Calculated properties

[DFT (r2SCAN)] Si at the Cu(001)/TiN(001) coincidence interface, solute in place of Cu, 0.8 Å away from the interface plane, areal density one solute per 0.83 nm², 13:9 cell matching, rotation angle 33.7°, TiN in-plane strains of 1.5% and 1.5% (remark: not checked against measurements; an idealized interface, with no sites tried inside the TiN): energy of the segregated solute minus that of the solute on a substitutional site in bulk Cu = -0.11 eV
[RPBE] nickel at the Σ27 (115)[1-10] symmetric tilt boundary in face-centered cubic copper, 1.00 nm² per solute atom (remark: the same calculation in r2SCAN missed its lab check): E_seg,min (from a bulk Cu substitutional site, negative if bound) = -0.03 eV